Computed values

## p(2×1)-O/Mo(110) (0.5 ML, threefold hollow), adsorbed product of the step MeOH → OMe* + H* (MeOH dissociates at a bond to H), surface coverage 0.89 nm⁻²
r2SCAN on r2SCAN+rVV10 geometries results
remark: the product may have lower forms
surface work function in the presence of the adsorbate: 4.69 eV

## adsorbate-free Ru (0001) facet, intact adsorbed HfBr4, surface coverage 0.99 nm⁻²
r2SCAN on r2SCAN+rVV10 geometries results
surface work function in the presence of the adsorbate: 4.32 eV

## adsorbate-free Rh (111) facet, adsorbed atomic H, surface coverage 1.01 nm⁻²
r2SCAN on r2SCAN+rVV10 geometries results
surface work function in the presence of the adsorbate: 5.16 eV

## adsorbate-free Cu (111) facet, intact adsorbed SiMe2(NMe2)2, surface coverage 1.14 nm⁻²
r2SCAN on r2SCAN+rVV10 geometries results
surface work function in the presence of the adsorbate: 2.98 eV